amorphous InGaZnO4 of low density (5.53 g/cm³), metal atom (of those within 4 Å) whose 1s level changes most at interstitial H (charge +1) by LAK ΔSCF on r2SCAN geometries (remark: not checked against measurements; a learned potential made the glass; without the cell's charged background, about 0.2 eV higher per unit of positive charge; some sites include a lasting rearrangement of the glass) => average Ga 2p chemical shift at 10 gallium sites from the mean gallium binding energy in the defect-free film 0.27 eV, lowest Ga 2p binding energy shift among 10 Ga sites with respect to the Ga average in the defect-free film -0.10 eV, Ga 2p core-level binding energy shift relative to the Ga average in the defect-free film (maximum over 10 sites where the atom is Ga) 0.72 eV, average In 3d chemical shift at 11 indium sites from the mean indium binding energy in the defect-free film 0.23 eV, lowest In 3d binding energy shift among 11 In sites with respect to the In average in the defect-free film -0.30 eV, In 3d core-level binding energy shift relative to the In average in the defect-free film (maximum over 11 sites where the atom is In) 0.72 eV
amorphous oxide with a metal composition of In:Ga:Zn = 2:1:1, metal with a share of the trapped electrons at interstitial H (charge -1; with two electrons trapped on metals) by LAK ΔSCF on r2SCAN geometries (remark: not checked against measurements; a learned potential made the glass; without the cell's charged background, about 0.2 eV higher per unit of positive charge; some sites may ionize in a larger cell; some sites aren't minima in HSE06; most sites include a lasting rearrangement of the glass; most sites are probably less stable than at charge +1) => average Ga 2p chemical shift at 5 gallium sites from the mean gallium binding energy in the defect-free film -0.48 eV, lowest Ga 2p binding energy shift among 5 Ga sites with respect to the Ga average in the defect-free film -0.86 eV, Ga 2p core-level binding energy shift relative to the Ga average in the defect-free film (maximum over 5 sites where the atom is Ga) -0.18 eV
amorphous Ga2O3, Ga atom (with a share of the trapped electrons; neighbours O at 1.85, 1.93 and 1.99 Å; nearest metal Ga at 2.47 Å; 1.46 Å from the defect) at an O vacancy holding one H (charge -1; as H on metal; the missing O was bonded to 4 Ga; nearest metals Ga at 1.2 Å, Ga at 1.5 Å, Ga at 3.2 Å, Ga at 3.4 Å and Ga at 3.4 Å) by r2SCAN ΔSCF (remark: not checked against measurements; a learned potential made the glass; metals trap two of the electrons, and in HSE06 such forms are almost never as stable as charge +1; without the cell's charged background, about 0.2 eV higher per unit of positive charge) => Ga 2p binding energy relative to the average for gallium in the defect-free film -0.12 eV
amorphous oxide with a metal composition of In:Ga:Zn = 1:2:1, Ga atom (with a share of the trapped electrons; neighbours O at 1.83, 1.89 and 1.91 Å; nearest metal In at 2.92 Å; 1.68 Å from the defect) at an O vacancy (charge 0; the missing O was bonded to 1 In and 2 Ga; nearest metals In at 1.6 Å, Ga at 1.7 Å, Ga at 2.9 Å, In at 3.1 Å and Zn at 3.4 Å) by r2SCAN ΔSCF (remark: not checked against measurements; a learned potential made the glass; includes a lasting rearrangement of the glass) => Ga 2p binding energy relative to the average for gallium in the defect-free film -0.49 eV
amorphous oxide with a metal composition of In:Ga:Zn = 1:1:4, Ga atom (neighbours O at 1.83, 1.84 and 1.84 Å; H at 1.65 Å; nearest metal Zn at 2.88 Å; 1.65 Å from the defect) at an O vacancy holding one H (charge -1; as H on metal; the missing O was bonded to 1 Ga and 2 Zn; nearest metals Ga at 1.9 Å, Zn at 2.0 Å, Zn at 2.5 Å, Zn at 3.5 Å and Zn at 3.6 Å) by r2SCAN ΔSCF (remark: not checked against measurements; a learned potential made the glass; metals trap two of the electrons, and in HSE06 such forms are almost never as stable as charge +1; includes a lasting rearrangement of the glass; without the cell's charged background, about 0.2 eV higher per unit of positive charge) => Ga 2p binding energy relative to the average for gallium in the defect-free film 0.16 eV
ZB GaAs, H_i defect, charge -1, atom: Ga with 1 H at 1.66 Å and 4 As at 2.44 to 2.91 Å, 1.7 Å from the defect by r2SCAN ΔSCF (remark: such values missed their lab check, which had only other elements; one k-point can split like atoms by about 0.3 eV) => Ga 2p core-level shift relative to the perfect crystal -0.74 eV, initial-state contribution to the Ga 2p core-level shift relative to the perfect crystal -0.73 eV, final-state contribution to the Ga 2p core-level shift relative to the perfect crystal -0.01 eV
amorphous Ga-Zn-O with Ga:Zn = 5:1, Ga atom (with a share of the trapped electrons; neighbours O at 1.86, 1.88 and 1.93 Å; nearest metal Ga at 2.45 Å; 1.53 Å from the defect) at an O vacancy (charge 0; the missing O was bonded to 3 Ga; nearest metals Ga at 1.5 Å, Ga at 1.9 Å, Ga at 2.5 Å, Ga at 3.1 Å and Ga at 3.5 Å) by r2SCAN ΔSCF (remark: not checked against measurements; a learned potential made the glass) => Ga 2p binding energy relative to the average for gallium in the defect-free film -0.63 eV
rutile SnO2, H_i–Ga_Sn, charge 0, atom: Ga with 6 O at 1.89 to 2.24 Å, part of the defect by PBEsol ΔSCF on r2SCAN geometries (remark: such values missed their lab check, which had only other elements) => Ga 2p core-level shift with respect to Ga_Sn in the -1 charge state 0.52 eV
amorphous In-Ga-Zn oxide (In:Ga:Zn = 1:3:2), Ga atom (neighbours O at 1.78, 1.82, 1.86 and 1.88 Å; nearest metal Ga at 3.07 Å; 2.3 Å from the defect) at interstitial H (charge +1; as a hydroxyl; nearest metals Ga at 2.3 Å, Zn at 2.4 Å, Zn at 2.7 Å, Zn at 2.7 Å and Ga at 3.2 Å) by LAK ΔSCF on r2SCAN geometries (remark: not checked against measurements; a learned potential made the glass; without the cell's charged background, about 0.2 eV higher per unit of positive charge) => Ga 2p binding energy relative to the average for gallium in the defect-free film 0.34 eV
wurtzite GaN, F_N–As_N, charge 0, atom: Ga with 2 N at 1.98 to 1.99 Å, 1 As at 2.33 Å, 1 Ga at 2.48 Å and 1 F at 2.57 Å, 2.3 Å from the defect by HSE06 ΔSCF on r2SCAN geometries (remark: such values missed their lab check, which had only other elements) => Ga 2p core-level shift relative to the perfect crystal -0.67 eV
amorphous SiO2 on β-Ga2O3(001), Ga atom (bonded to 6 O at 1.91 to 2.23 Å; 3.9 Å into the β-Ga2O3 from the interface) in a stack by HSE06 ΔSCF (remark: atoms' shifts narrowly missed their lab check; one small model of the interface) => Ga 2p core-level shift relative to the mean binding energy inside the β-Ga2O3 -0.03 eV
ordered Hf0.5Zr0.5O2 (space group Pc, No. 7), Si_Hf–Ga_Hf, polar orthorhombic phase, Hf and Zr in alternate (001) planes, charge -1, atom: Ga with 6 O at 1.93 to 2.07 Å, part of the defect by HSE06 ΔSCF on r2SCAN geometries (remark: such values missed their lab check, which had only other elements) => Ga 2p core-level shift with respect to Ga_Hf in the -1 charge state -0.03 eV
amorphous In-Ga-O with In:Ga = 1:5, Ga atom (with a share of the trapped electrons; neighbours O at 1.91, 1.92 and 1.96 Å; nearest metal Ga at 2.57 Å; 1.44 Å from the defect) at an O vacancy (charge 0; the missing O was bonded to 3 Ga; nearest metals Ga at 1.4 Å, Ga at 1.5 Å, Ga at 2.3 Å, Ga at 2.7 Å and Ga at 3.4 Å) by r2SCAN ΔSCF (remark: not checked against measurements; a learned potential made the glass; includes a lasting rearrangement of the glass) => Ga 2p binding energy relative to the average for gallium in the defect-free film 0.02 eV
amorphous oxide with a metal composition of In:Ga:Zn = 1:3:6, Ga atom (with a share of the trapped electrons; neighbours O at 1.89, 1.95 and 2.02 Å; nearest metal Zn at 2.52 Å; 1.55 Å from the defect) at an O vacancy (charge 0; the missing O was bonded to 1 Ga and 3 Zn; nearest metals Zn at 1.5 Å, Ga at 1.5 Å, Zn at 2.0 Å, Zn at 2.3 Å and Zn at 3.4 Å) by HSE06 ΔSCF on r2SCAN geometries (remark: not checked against measurements; a learned potential made the glass) => Ga 2p binding energy relative to the average for gallium in the defect-free film -0.20 eV
amorphous oxide with a metal composition of In:Ga:Zn = 2:1:2, Ga atom (neighbours O at 1.82, 1.91, 1.95, 1.95 and 2.25 Å; nearest metal Zn at 2.98 Å), pristine, quenched model 2 by HSE06 ΔSCF on r2SCAN geometries (remark: not checked against measurements; a learned potential made the glass) => Ga 2p binding energy relative to the average for gallium in the defect-free film 0.10 eV
amorphous Ga-Zn-O with Ga:Zn = 1:1, Ga atom (with a share of the trapped electrons; neighbours O at 1.88, 1.92 and 2.00 Å; nearest metal Ga at 2.41 Å; 2.68 Å from the defect) at interstitial H (charge -1; as a hydroxyl; nearest metals Ga at 2.4 Å, Ga at 2.5 Å, Zn at 2.5 Å, Ga at 2.7 Å and Ga at 2.9 Å) by LAK ΔSCF on r2SCAN geometries (remark: not checked against measurements; a learned potential made the glass; metals trap two of the electrons, and in HSE06 such forms are almost never as stable as charge +1; includes a lasting rearrangement of the glass; without the cell's charged background, about 0.2 eV higher per unit of positive charge) => Ga 2p binding energy relative to the average for gallium in the defect-free film -0.28 eV